First-principles data

ZnCdGa₄O₈ (space group F4̄3m) / r²SCAN / energy of mixing from ZnGa2O4 and CdGa2O4 in the Fd-3m structure 15.79 meV/atom